{"formula": "S₂Se₄Sn₂Zr", "sg": "No. 8", "xc": "rev-vdW-DF2", "heat of formation [eV per atom]": -0.7}
{"formula": "In₇Pd₂Sc", "sg": "No. 139", "xc": "LDA", "electronic DOS in a window of about ±0.2 eV centered on the Fermi energy [states/eV per atom]": 0.321}
{"formula": "(0001)-oriented Co₃Ni₃Pt surface", "sg": "No. 176", "case": "10.2 Å thick", "xc": "HSEsol", "magnetization M [Bohr magnetons per atom]": 1.3}
{"formula": "Ag2RuBr6", "case": "neutral Ag vacancy in a sheet, 36-atom cell", "xc": "HSE12s", "remark": "doubtful", "ionization potential (IP) [eV]": 7.0}
{"formula": "Al₂OZr₃", "sg": "No. 213", "case": "nitrogen replacing oxygen, site fraction 1/4", "xc": "PBEsol", "substitution energy E_sub [eV]": 1.8}
{"formula": "Ca₃F₈Mg", "sg": "No. 71", "xc": "r2SCAN", "volume [Å³ per atom]": 14}
{"formula": "WMo2Al", "sg": "P42/mmc", "xc": "LAK", "electronic DOS in a window of about ±0.4 eV centered on the Fermi energy [states/eV per atom]": 0.401}
{"formula": "Al₂Ca₃O₆", "sg": "No. 139", "xc": "r2SCAN", "lattice parameter a [Å]": 3.655, "unit cell dimension c [Å]": 18.89}
{"formula": "Ge₈SiSn₃", "sg": "No. 25", "case": "neutral tin-site vacancy (next to 2 Si and 2 Sn), supercell size: 24 atoms, reference: pure elements", "xc": "PBEsol", "E_f [eV]": 1.6}
{"formula": "Pt8Zn4SiGe3", "sg": "Cm", "xc": "MACE-MPA-0 (machine-learned potential)", "Voigt–Reuss–Hill shear modulus [GPa]": 35.45, "aggregate Young's modulus Y (VRH) [GPa]": 95.10, "largest normal-mode wavenumber at the simulation cell's Brillouin-zone center [cm⁻¹]": 330.7, "mixing enthalpy with respect to P21/m Pt₂ZnSi and P21/m Pt₂ZnGe [meV/atom]": 1.009, "VRH Poisson's ratio": 0.342, "polycrystalline longitudinal elastic wave velocity v_l [km/s]": 3.372}
{"formula": "Al₉CoMoRu", "sg": "No. 146", "case": "nickel replacing cobalt, site fraction 1/4", "xc": "PBEsol", "remark": "doubtful", "net μ_spin per cell [Bohr magnetons]": 3.557}
{"formula": "Mo₆VW₅", "sg": "No. 71", "case": "neutral molybdenum-site vacancy (next to 1 V and 7 W), supercell size: 24 atoms, reference: pure elements", "xc": "HSE06", "remark": "doubtful: it includes the strain energy of another functional's geometry", "E_f [eV]": 4.3}
{"formula": "AlI₄Tl", "sg": "No. 14", "case": "neutral copper interstitial defect, 24-atom host supercell", "xc": "LDA", "remark": "doubtful", "net μ_spin per cell [Bohr magnetons]": 0.310, "maximum local spin moment [Bohr magnetons]": 0.033}
{"formula": "(112̄0)-oriented BiCsSn surface", "sg": "No. 186", "case": "9.2 Å thick", "xc": "vdW-DF3-opt1", "E_vac − E_CBM [eV]": 3.1}
{"formula": "(001)-oriented In₃Pd₂Sr₂ surface", "sg": "No. 12", "case": "20.9 Å thick", "xc": "HSEsol", "electronic DOS in a window of about ±0.2 eV centered on the Fermi energy [states/eV per atom]": 0.411}
{"formula": "(112̄0)-oriented Ge₄PdPt₂ surface", "sg": "No. 166", "case": "6.0 Å thick", "xc": "r2SCAN", "avg. NN distance r_NN [Å]": 2.480, "film thickness t from the outermost nuclear positions [Å]": 4.437, "shortest interatomic contact [Å]": 2.417}
{"formula": "CdNi₄Yb", "sg": "No. 216", "case": "iron replacing nickel, site fraction 1/16", "xc": "PBEsol", "lattice parameter a [Å]": 6.905, "⟨d⟩ from the doped site to its 6 NNs [Å]": 2.413, "relative change in volume per atom [%]": 0.531}
{"formula": "Cu4TiTe4", "sg": "I-42m", "case": "neutral Li interstitial, 36-atom cell", "xc": "r2SCAN", "calculated largest spacing between adjacent energy levels near the Fermi level [eV]": 1.039, "calculated E_gap (HOMO-LUMO) [eV]": 0.000}
{"formula": "(010)-oriented CoGaZr₂ surface", "sg": "No. 11", "case": "3.7 Å thick", "xc": "r²SCAN+rVV10", "work function Φ [eV]": 4.0}
{"formula": "GaAlTe2", "sg": "P-6m2", "case": "Zn substituting for Ga, 1 in 8", "xc": "LDA", "remark": "doubtful: it includes the strain energy of another functional's geometry", "substitution energy E_sub [eV]": 0.3}
{"formula": "GeMgSr", "sg": "No. 62", "case": "phosphorus replacing germanium, site fraction 1/8", "xc": "LAK", "net μ_spin per cell [Bohr magnetons]": 0.921, "maximum local spin moment [Bohr magnetons]": 0.029}
{"formula": "Ca2MnWO6", "sg": "P21/c", "case": "Mo substituting for W, 1 in 4", "xc": "r²SCAN+rVV10", "remark": "not the ground state", "net μ_spin per cell [Bohr magnetons]": 20, "maximum local spin moment [Bohr magnetons]": 4.229}
{"formula": "BaNb₂O₆", "sg": "No. 55", "case": "lead replacing niobium, site fraction 1/8", "xc": "HSE06", "remark": "doubtful: the run may have ended in a false, metastable or unconverged electronic or spin state", "substitution energy E_sub [eV]": 10.2}
{"formula": "GeInLa₂", "sg": "No. 38", "case": "neutral lanthanum-site vacancy (next to 4 Ge and 3 In), 28-atom host supercell", "xc": "r²SCAN+SOC", "electronic DOS in a window of about ±0.4 eV centered on the Fermi energy [states/eV per atom]": 0.749}
{"formula": "IrNb", "case": "(101) film, thickness ≈ 9 Å, Ta substituted for the outermost Nb", "xc": "LDA", "electronic DOS in a window of about ±0.2 eV centered on the Fermi energy [states/eV per atom]": 0.859}
{"formula": "Al₄As₅In₃P₂", "sg": "No. 8", "xc": "r2SCAN", "average electron effective mass [m_e]": 0.11}
{"formula": "Hf₂N₆Ti₃V", "sg": "No. 6", "case": "fluorine replacing nitrogen (next to 2 Hf, 2 Ti and 2 V), site fraction 1/12", "xc": "PBEsol", "remark": "doubtful: the cell isn't fully relaxed", "substitution energy E_sub [eV]": -0.2}
{"formula": "(100)-oriented GeSn₄Te₅ surface", "sg": "No. 79", "case": "9.8 Å thick", "xc": "HSE12", "calculated minimum vertical band gap [eV]": 1.227}
{"formula": "(010)-oriented Bi₄CaY₃ surface", "sg": "No. 13", "case": "8.8 Å thick", "xc": "HSE06", "calculated band gap E_g [eV]": 0.0}
{"formula": "Si₉Sn₇", "sg": "No. 8", "xc": "r2SCAN", "lattice parameter a [Å]": 7.270, "b [Å]": 4.197, "unit cell dimension c [Å]": 27.63}
{"formula": "Mo₃Nb₂Ta", "sg": "No. 65", "xc": "PBEsol", "remark": "without LO-TO splitting", "maximum zone-center phonon frequency (no LO-TO splitting) [cm⁻¹]": 245}
{"formula": "Y3Sc2InN6", "sg": "Cm", "case": "P substituting for N (next to 2 In, 3 Sc and 1 Y), 1 in 12", "xc": "SevenNet-0+D3(BJ) (machine-learned potential)", "substitution energy E_sub [eV]": 1.8}